{"compound": "BaPbZr2O6", "space_group": "Pmm2", "method": "HSE06@PBE", "calculated max. energy gap near EF [eV]": 4.823, "calculated highest occupied to lowest unoccupied eigenvalue gap [eV]": 4.823}